AgCu4 (001) (P4/nmm), 17.1 Å film; HSE06; near-Fermi-level density of states (DOS, window half-width ≈ 0.2 eV): 0.224 states/eV per atom
LaNi3Zn2 (Cmcm), (110) surface, 12.2 Å film; vdW-DF3-opt2; near-Fermi-level density of states (DOS, window half-width ≈ 0.2 eV): 0.665 states/eV per atom
Rh4Cu (I4/m), (110) surface, 12.6 Å film; PBEsol; near-Fermi-level density of states (DOS, window half-width ≈ 0.2 eV): 1.347 states/eV per atom
RuPdGa2 (110) (Fm-3m), 6.4 Å film; r2SCAN (remark: doubtful); near-Fermi-level density of states (DOS, window half-width ≈ 0.2 eV): 0.522 states/eV per atom
Sc3Ru2Al (110) (P4/mmm), 4.6 Å film; PBEsol (remark: doubtful); near-Fermi-level density of states (DOS, window half-width ≈ 0.2 eV): 0.639 states/eV per atom
Cd4FeOSe4 (100) (I-4), 4.5 Å film; LDA+SOC; near-Fermi-level density of states (DOS, window half-width ≈ 0.2 eV): 0.168 states/eV per atom; maximum local spin moment: 3.278 μB; max. abs. orbital moment on a single atom: 0.096 μB
ScPd5Zn4 (P4/mmm); r2SCAN; near-Fermi-level density of states (DOS, window half-width ≈ 0.2 eV): 0.316 states/eV per atom
eta-AuSn4 (Ccce), (010) surface, 5.9 Å film; r2SCAN (remark: doubtful); near-Fermi-level density of states (DOS, window half-width ≈ 0.2 eV): 0.466 states/eV per atom
TiNb2Cu (110) (P4mm), 6.9 Å film; BEEF-vdW; near-Fermi-level density of states (DOS, window half-width ≈ 0.2 eV): 1.118 states/eV per atom
ScNi2P2 (100) (I4/mmm), 7.4 Å film; PBEsol; near-Fermi-level density of states (DOS, window half-width ≈ 0.2 eV): 0.527 states/eV per atom
MgYAu4Zn2 (11-20) (R-3m), 4.5 Å film; PBEsol (remark: doubtful); near-Fermi-level density of states (DOS, window half-width ≈ 0.2 eV): 0.487 states/eV per atom
BaAgBi (P-6m2); N12-SX; near-Fermi-level density of states (DOS, window half-width ≈ 0.2 eV): 0.025 states/eV per atom